ωB97M(2) with measured sublimation enthalpies predicts that the reaction Ir(acac)(CO)2(g) + 12 N2O(g) → Ir(s) + 7 CO2(g) + 3/2 H2(g) + 12 N2(g) + 2 H2O(g) (acac: acetylacetonate) (remark: the same calculation in ωB97M-V missed its lab check) has a reaction enthalpy at 298 K of -36.20 eV.
ωB97M(2) with measured sublimation enthalpies predicts that the reaction Ru(MeCp)2(g) + 12 (CH3)2NNH2(g) → Ru(s) + 12 CH3NCH2(g) + 12 HCN(g) + 19 H2(g) (remark: the same calculation in ωB97M-V missed its lab check) has a reaction enthalpy at 298 K of 16.23 eV.
ωB97M-V with measured sublimation enthalpies and rev-vdW-DF2's formation energy of the solid predicts that the reaction Ti(N(CH3)2)3Cp(g) + 2 Al(CH3)2Cl(g) + 15/2 H2(g) → TiAl(s) + Al(CH3)Cl2(g) + 3 HCN(g) + 11 CH4(g) (remark: this method missed its lab check) has a reaction enthalpy at 298 K of -3.44 eV.
ωB97M-V with measured sublimation enthalpies gives the formation of solid molybdenum from MoO2F2(g) and 3/2 HCHO(g) with evolution of 3/2 CO2(g), 1/2 H2O(g) and 2 HF(g) (remark: this method missed its lab check) a reaction enthalpy at 298 K of -1.75 eV.
ωB97M(2) with measured sublimation enthalpies predicts that the reaction Rh(CH2CHCH2)3(g) + 3/2 H2(g) → Rh(s) + 3 CH3CHCH2(g) (remark: the same calculation in ωB97M-V missed its lab check) has a reaction enthalpy at 298 K of -1.75 eV.
ωB97M(2) with measured sublimation enthalpies and rev-vdW-DF2's formation energy of the solid predicts that the reaction 7 AlH3(N(CH3)3)(g) + Ta(CH3)3Cl2(g) → Al3Ta(s) + 3 AlH2(CH3)(g) + AlHCl2(g) + 7 N(CH3)3(g) + 7 H2(g) (remark: the same calculation in ωB97M-V missed its lab check) has a reaction enthalpy at 298 K of 1.61 eV.
CCSD(T) with measured sublimation enthalpies and rev-vdW-DF2's formation energy of the solid predicts that the reaction 3 AlH3(N(CH3)3)(g) + Ni(CO)4(g) → NiAl3(s) + 3 N(CH3)3(g) + 4 CO(g) + 9/2 H2(g) has a reaction enthalpy at 298 K of 0.54 eV.
CCSD(T) with measured sublimation enthalpies and rev-vdW-DF2's formation energy of the solid predicts that the reaction Ti(CH3)2Cp2(g) + 7/2 [AlI3]2(g) + 17/2 H2(g) → Al3Ti(s) + 2 AlCp(g) + 2 Al(CH3)I2(g) + 17 HI(g) has a reaction enthalpy at 298 K of 21.34 eV.
ωB97M(2) with measured sublimation enthalpies and rev-vdW-DF2's formation energy of the solid predicts that the reaction 2 [AlCl3]2(g) + 1/2 [ScCl3]2(g) + 6 H2(g) → Al3Sc(s) + AlCl3(g) + 12 HCl(g) (remark: the same calculation in ωB97M-V missed its lab check) has a reaction enthalpy at 298 K of 15.26 eV.
ωB97M-V with measured sublimation enthalpies and rev-vdW-DF2's formation energy of the solid gives the reaction Ir(C2H4)2Cp(g) + 4 AlH(CH3)2(g) → IrAl(s) + AlCp(g) + 2 Al(CH3)3(g) + 2 C2H4(g) + H2(g) + 2 CH4(g) (remark: this method missed its lab check) a reaction enthalpy at 298 K of -3.95 eV.
CCSD(T) with measured sublimation enthalpies and rev-vdW-DF2's formation energy of the solid gives the reaction TiCl4(g) + 2 SiCl4(g) + 6 H2(g) → TiSi2(s) + 12 HCl(g) a reaction enthalpy at 298 K of 8.23 eV.
ωB97M-V with measured sublimation enthalpies and rev-vdW-DF2's formation energy of the solid predicts that the reaction 1/2 Co2(CO)8(g) + 6 SiH2Cl2(g) → CoSi2(s) + 4 SiHCl3(g) + 4 CO(g) + 4 H2(g) (remark: this method missed its lab check) has a reaction enthalpy at 298 K of -1.54 eV.
ωB97M(2) with measured sublimation enthalpies and rev-vdW-DF2's formation energy of the solid gives the reaction Ni(iPr-dad)2(g) + 2/3 Si3H8(g) → NiSi2(s) + 4 CH3C(CH2)NH2(g) + 2 C2H4(g) + 2/3 H2(g) (iPr-dad: 1,4-diisopropyl-1,4-diazabutadiene) (remark: the same calculation in ωB97M-V missed its lab check) a reaction enthalpy at 298 K of 0.14 eV.
ωB97M-V with measured sublimation enthalpies and rev-vdW-DF2's formation energy of the solid predicts that the reaction NiCp(NO)(g) + 4 SiHCl3(g) + 4 H2(g) → NiSi(s) + CpH(g) + 3 SiCl2(g) + 6 HCl(g) + NH3(g) + H2O(g) (remark: this method missed its lab check) has a reaction enthalpy at 298 K of 3.58 eV.
ωB97M(2) with measured sublimation enthalpies and rev-vdW-DF2's formation energy of the solid predicts that the reaction Mo((CH3)3CN)2(N(CH3)2)2(g) + 4 Si2Cl6(g) → MoSi2(s) + 6 SiCl4(g) + 2 CH3C(CH2)CH3(g) + 4 HCN(g) + 5 H2(g) (remark: the same calculation in ωB97M-V missed its lab check) has a reaction enthalpy at 298 K of 4.17 eV.
CCSD(T) with measured sublimation enthalpies and rev-vdW-DF2's formation energy of the solid predicts that the reaction 2 RuCp2(g) + 9 SiH2Cl2(g) → Ru2Si3(s) + 4 CpH(g) + 6 SiHCl3(g) + 4 H2(g) has a reaction enthalpy at 298 K of -3.11 eV.